DFT results

a-InZnO (In:Zn = 1:5), O atom (bonded to 4 Zn at 1.91 to 2.03 Å), no defects, quench #3 | r2SCAN with semicore states (remark: such values missed their lab check; a learned potential made the glass) | ¹⁷O C_Q -2.61 MHz
amorphous InGaZnO_x (In/Ga/Zn molar ratio 1/3/6), O atom (bonded to 1 Ga and 2 Zn at 1.84 to 1.98 Å), no defects, quench #8 | r2SCAN with semicore states (remark: such values missed their lab check; a learned potential made the glass; the sign means little, as η is near 1) | ¹⁷O C_Q -4.45 MHz